Computed values

crystal  space group  system  experimental value  theory  remark  result
tetragonal intermetallic Co₂AgNi  P4/mmm, no. 123  -  -  GGA-PBEsol  -  elastic constant C13 146.5 GPa; elastic constant C33 258.8 GPa; elastic constant C44 113.0 GPa; largest spin moment on one atom 1.726 μB; magnetocrystalline anisotropy (positive for an easy axis) 0.133 meV/atom; magnetocrystalline anisotropy per volume (positive for an easy axis) 1.785 MJ/m³
Mn4N  Pm-3m  -  a = 3.85 Å (L'1), density 6.789 g/cm³ (X-ray density)  GGA-PBEsol  doubtful  lattice constant a 3.689 Å; density 7.732 g/cm³; mean distance to the nearest neighbour 1.997 Å; shortest distance from Mn to its first shell of neighbours 1.845 Å; longest distance from Mn to its first shell of neighbours 2.609 Å
orthorhombic BiS₃Sb₃Te₃  Imm2, no. 44  -  -  r²SCAN  -  density of states within about 0.2 eV of the Fermi level 0.533 states/eV per atom
triclinic C₁₁H₆ClO₃P  P1̄, no. 2  pressurized to 1.5 GPa  -  r2SCAN+D3(BJ)  without LO-TO splitting  highest zone-center phonon 3285 cm-1
Sr2LaNbO6  C2/m  -  -  r²SCAN  -  volume 15.2 Å³/atom
rhombohedral Hg₃Zn₄Te₇ (mercury zinc telluride)  R3m, no. 160  (0001) plane strained biaxially by -1.5%  -  Stillinger-Weber (force field)  -  energy relative to the unstrained cell 3.641 meV/atom; mean in-plane stress, positive in tension -1.241 GPa
C8H6N2O2S4  P-1  -  -  revPBE0  -  calculated smallest direct gap 2.610 eV
orthorhombic Hf₂GaSi₂ (hafnium gallium silicide)  Immm, no. 71  -  -  r²SCAN  -  formation energy -0.60 eV/atom